DFT results

crystal & system & functional & average bond length for the stretching mode [Å] \\
\hline
(101) surface of α-cristobalite SiO$_{2}$ with 4.9 Q³ silanols/nm² & band of the Si-O stretch of OH bonded to Si and Zr (one mode per cell) at the reacting site before the step Zr-O-H* + HfCl4 → Zr-O-HfCl3* + HCl (earlier: ZrCl4 binds at O-H and loses Cl as HCl, then H2O replaces the grafted group's Cl with OH, releasing HCl (three times)), 1.6 nm² cell & DFT (PBEsol) & 1.675 \\